First-principles data

Within PBEsol, C interstitial at the 1/3⟨11-20⟩{1-100} edge dislocation in hexagonal zirconium (P6₃/mmc, hexagonal) (dislocation with 1/3⟨11-20⟩ Burgers vector on the (1-100) slip plane, line sense along [0001], supercell length 10.2 Å per defect along the line) is found to have a C nearest-neighbour distance in bulk of 2.25 Å and a Lowdin charge of C, bulk of -0.68 e.
Within r2SCAN, B-site C at a perfect (undissociated) screw dislocation in cubic boron nitride (F-43m, cubic) (Burgers vector 1/2⟨110⟩, line along ⟨110⟩, lowest-energy core found, one defect per 10.2 Å of dislocation line) is found to have a shortest interatomic distance to C at the core in charge state -1 of 1.38 Å, a Löwdin charge on C at the dislocation core in charge state -1 of 0.22 e, a lowest-energy site to core center distance (q = -1) of 0.7 Å and an excess Voronoi volume, in the undecorated dislocation core, of the lowest-energy site for defect charge -1 of 11.2 %.